Q: What does WC give for AgS4Cl [I4_1/amd, #141] (remark: doubtful: the cell's symmetry or starting geometry may have kept it from a lower structure)?
A: The energy of formation is 0.22 eV/atom.

Task: estimate the PBEsol result for AgIn [P-6m2, #187].
Answer: energy of formation 0.01 eV/atom

Q: What does r2SCAN give for Si4Ge3Sn [P3m1, #156] (remark: doubtful: it includes the strain energy of another functional's geometry)?
A: The energy of formation is 0.09 eV/atom.

Task: estimate the r2SCAN result for ZrWC [P3m1] (remark: doubtful: it includes the strain energy of another functional's geometry).
Answer: energy of formation -0.40 eV/atom

Q: What does PET-MAD-S 1.6 (machine-learned potential) give for In2AlN2As [P3m1, #156]?
A: The energy of formation is -0.20 eV/atom.

Task: estimate the r2SCAN+D3(BJ) result for TaSnS4 [P-6m2, #187].
Answer: energy of formation -0.74 eV/atom

Q: What does rSCAN give for SrCu2Ga [R-3m, #166] (remark: doubtful: it includes the strain energy of another functional's geometry)?
A: The energy of formation is -0.27 eV/atom.

Task: estimate the PBE result for CeNi4Si [Cmmm].
Answer: energy of formation -0.58 eV/atom

Q: What does rev-vdW-DF2 give for Bi2TeSe [P3m1, #156]?
A: The energy of formation is -0.25 eV/atom.

Task: estimate the PBEsol result for cubic Laves phase CaPt2 (remark: doubtful: it includes the strain energy of another functional's geometry).
Answer: energy of formation -0.92 eV/atom

Task: estimate the PBE result for SiZrTa2O8 [P-4m2].
Answer: energy of formation -2.46 eV/atom

Task: estimate the vdW-DF result for Zn3GeO4 [R3m, #160] (remark: doubtful: it includes the strain energy of another functional's geometry).
Answer: energy of formation -1.39 eV/atom

Task: estimate the PET-MAD-S 1.6 (machine-learned potential) result for KCd4La [F-43m, #216].
Answer: energy of formation -0.18 eV/atom

Task: estimate the r2SCAN result for Cd7Si [P4/mmm, #123].
Answer: energy of formation 0.17 eV/atom

Q: What does r2SCAN give for InGa2Al2Sb5 [Cm, #8]?
A: The energy of formation is -0.24 eV/atom.

Q: What does PBEsol give for NbAg [Pm-3m, #221]?
A: The energy of formation is 0.52 eV/atom.

Q: What does MACE-MPA-0 (machine-learned potential) give for LaPdSb2 [P4/nmm, #129]?
A: The energy of formation is -0.91 eV/atom.

Task: estimate the LDA result for Ga2PN [Ima2, #46] (ordered variant in Ima2).
Answer: energy of formation -0.41 eV/atom

Task: estimate the PBEsol result for Mg2CdHg3O6 [R3, #146].
Answer: energy of formation -1.14 eV/atom

Q: What does PBEsol give for TiNbCo4Al2 [P-4m2, #115] (remark: doubtful: it includes the strain energy of another functional's geometry)?
A: The energy of formation is -0.28 eV/atom.

Task: estimate the vdW-DF result for Zn2SnSiO6 [R3, #146].
Answer: energy of formation -2.02 eV/atom

Q: What does LDA give for Sn3CdO4 [P4mm, #99] (remark: doubtful: it includes the strain energy of another functional's geometry)?
A: The energy of formation is -1.17 eV/atom.

Q: What does MACE-MPA-0 (machine-learned potential) give for a sheet of HfTiS2Se2?
A: The energy of formation is -1.33 eV/atom.

Task: estimate the r2SCAN result for orthorhombic perovskite BaTiO3.
Answer: energy of formation -3.46 eV/atom
In experiments on BaTiO3 (P4mm), the formation enthalpy is -1653 kJ/mol (298 K).